At the r²SCAN+rVV10 level, monoclinic SnSbP [Cm] shows a ρ × λ (worst axis) of 64.6 ×10⁻¹⁶ Ω m².

At the r2SCAN level, Mo<sub>6</sub>Co<sub>7</sub> mu phase shows a ρ × λ (worst axis) of 19.4 ×10⁻¹⁶ Ω m² and a transport spin polarization P<sub>t</sub> of 41 %.

According to r2SCAN, tetragonal La<sub>2</sub>Cu<sub>3</sub>Zn<sub>4</sub>Al [P-4m2] has a ρ × λ (worst axis) of 21.0 ×10⁻¹⁶ Ω m².

At the r2SCAN level, tetragonal MgAu<sub>5</sub>As [P4/mmm] shows a ρ × λ (worst axis) of 11.4 ×10⁻¹⁶ Ω m².

At the r2SCAN level, tetragonal Y<sub>5</sub>Co<sub>2</sub>Ag [I4/mcm] shows a ρ × λ (worst axis) of 39.5 ×10⁻¹⁶ Ω m² and a transport spin polarization P<sub>t</sub> of 8 %.

At the r2SCAN level, orthorhombic Zr<sub>2</sub>Pt<sub>3</sub>Si<sub>4</sub> [Cmce] shows a ρ × λ (worst axis) of 64.8 ×10⁻¹⁶ Ω m².

According to r2SCAN, orthorhombic YbPtO<sub>3</sub> [Cmcm] has a ρ × λ (worst axis) of 273 ×10⁻¹⁶ Ω m².

According to r2SCAN, tetragonal Y<sub>2</sub>NiPt<sub>4</sub>Si<sub>3</sub> [P-4m2] has a ρ × λ (worst axis) of 38.5 ×10⁻¹⁶ Ω m².